First-principles data

Calculations on Y$_2$AlGe$_2$ [Immm] with phonons alone in r²SCAN, at 300 K yield a mean free path of conduction electrons at room temperature with the r2SCAN meta-GGA of 6.2 nm.